Simulation summary

amorphous HfO2 with 6.7 OH per nm², reaction SiMe3(NHSiMe3) → SiMe3* + NHSiMe3* (with one of the surface's OH pulled off it and onto the Si, so that the unit has no bond to the surface; SiMe3(NHSiMe3) = hexamethyldisilazane), 1.19 nm² cell; r2SCAN+rVV10 (remark: one patch of a glass that a learned potential made); Si–O separation at the saddle point for the bond that forms: 1.77 Å; N–Hf separation at the saddle point for the bond that forms: 2.22 Å; dTS(Si–N) of the bond cleaved in the reaction: 2.44 Å; TS imaginary frequency (lower bound): 108 cm⁻¹